According to DFT-r2SCAN, hexagonal ScCo4In in P63mc has a magnetic moment per atom of 1.1 μ_B/atom.

According to DFT-r2SCAN, Sc4Sb3Se in Pmm2 has a shear modulus of 44.9 GPa, a Young's modulus E of 112 GPa, a ν of 0.24, a ρ of 5.23 g/cm³, a modulus of hydrostatic compression of 71.9 GPa and a universal anisotropy of 0.37.

At the DFT-r2SCAN level, monoclinic MgAu5 in C2/m shows a NN Au–Au separation of 2.86 angstrom and a nearest-neighbour Mg–Au distance of 2.86 angstrom.

At the DFT-r2SCAN level, cubic Yb3GaC in Pm-3m shows a mean Bader effective charge Q_B of Yb of 1.35 e, a mean Bader effective charge Q_B of Ga of -1.95 e and a mean Bader effective charge Q_B of C of -2.11 e.

According to DFT-r2SCAN, tetragonal TiNi2Ir in P4/mmm has a relative change in magnetic moment per unit volumetric strain, (dM/M)/(dV/V) of 3.35 and a modulus of hydrostatic compression of 239 GPa.

At the r2SCAN+rVV10 level, TlBiMgBr6 in P-31c shows an electron effective mass m* of 0.91 m0.

According to DFT-r2SCAN, monoclinic Pd3Pt2Zn2 in C2/m has an electric field gradient (EFG) V_zz at zinc nuclei of 2.00 ×10²¹ V/m², an asymmetry parameter η of the Zn EFG tensor of 0.00, a Zn quadrupolar coupling constant C_Q (absolute value) of 5.90 MHz and a highest pure quadrupole resonance frequency of zinc of 1.77 MHz.

According to r2SCAN+rVV10, triclinic C11H10N2O5S in P-1 has an effective electron mass at 19° to the [011] direction of 4.0 m0, an effective electron mass at 19° to the [01−1] direction of 5.6 m0 and a m_e* (5° from a*) of 34 m0.

At the r2SCAN+rVV10 level, monoclinic C11H12N6O3 in Cc shows a mean Bader atomic volume of carbon of 9.6 Å3, a mean Bader atomic volume of hydrogen of 4.9 Å3, a mean Bader atomic volume of oxygen of 16.0 Å3 and a mean Bader atomic volume of nitrogen of 12.7 Å3.

According to DFT-r2SCAN, triclinic SrAg2SiSeS3 in P1 has an elastic constant C24 of -0.7 GPa, an elastic constant C25 of -2.2 GPa, an elastic constant C26 of 7.4 GPa, an elastic constant C34 of 0.1 GPa, an elastic constant C35 of 1.8 GPa and an elastic constant C36 of 7.9 GPa.

According to DFT-r2SCAN, orthorhombic Sr2Pd5Ga5 in Pmmm has an absorptive part of the interband relative permittivity at 0.5 eV of 101, an absorptive part of the interband relative permittivity at 0.75 eV of 63, an absorptive part of the interband relative permittivity at 1 eV of 32, an absorptive part of the interband relative permittivity at 1.25 eV of 18, an absorptive part of the interband relative permittivity at 1.5 eV of 12 and an absorptive part of the interband relative permittivity at 2 eV of 9.8.

At the DFT-r2SCAN level, tetragonal MnNi5As in P4/mmm shows a formation enthalpy of -0.2 eV per atom.

At the DFT-r2SCAN level, cubic TiTaW2 in F-43m shows a free-carrier plasma energy without interband screening of 7.59 eV, a lowest plasmon energy of 15.04 eV, an opaque-surface solar absorptance α_sol of 36 %, a daylight transmittance of a 10 nm film of 22 % and an interband ε_2 averaged over 800–2500 nm of 17.

According to r2SCAN+SOC, tetragonal TlHBr2 in I4/mcm has a spin-splitting energy ΔE (VB) of 0.00 meV, an α (VB spin splitting) of 0.00 eV Å, a conduction-band spin splitting of 0.00 meV and a spin-splitting coefficient α_CB of 0.00 eV Å.

According to DFT-r2SCAN, BaMn2FeH8 in P-3 has a ΔE to next VB (same spin) of 0.03 eV.

At the DFT-r2SCAN level, Ti5Pt3O in P63/mcm shows an absorptive part of the interband relative permittivity at 3 eV of 21 and an absorptive part of the interband relative permittivity at 5 eV of 11.

According to DFT-r2SCAN, monoclinic La7Rh4Ir in Cm has a DOS at E_F of 0.60 per eV per atom.

At the r2SCAN+rVV10 level, monoclinic ThBr3Cl in C2/m shows a nearest-neighbour Th–Cl distance of 2.55 angstrom and a nearest-neighbour Th–Br distance of 2.92 angstrom.

According to r2SCAN+U+rVV10, orthorhombic Tl2CuCoO4 in Fddd has an E_hull of 242 meV per atom, a ρ of 6.43 g/cm³ and a formation energy per atom including spin-orbit coupling of -0.671 eV per atom.

At the DFT-r2SCAN level, Ta14NbRh in Cmmm shows an absorptive part of the interband relative permittivity at 3 eV of 15 and an absorptive part of the interband relative permittivity at 5 eV of 14.

At the r2SCAN+U level, BiCo3O8 in P21 shows a mean Bader effective charge Q_B of Bi of 2.43 e, a mean Bader effective charge Q_B of Co of 1.61 e and a mean Bader effective charge Q_B of O of -0.91 e.

At the r2SCAN+SOC level, cubic sodium hexafluorophosphate (NaPF6) in Fm-3m shows a VB split-off energy of 0.035 eV, a spin-splitting energy ΔE (VB) of 0.00 meV, an α (VB spin splitting) of 0.00 eV Å, a conduction-band spin splitting of 0.00 meV and a spin-splitting coefficient α_CB of 0.00 eV Å.

According to DFT-r2SCAN, TaFe2Ru in F-43m has an absorptive part of the interband relative permittivity at 3 eV of 17 and an absorptive part of the interband relative permittivity at 5 eV of 13.

At the DFT-r2SCAN level, orthorhombic U2PtSi3 in Pmm2 shows an average volume per atom of 20 Å³ per atom.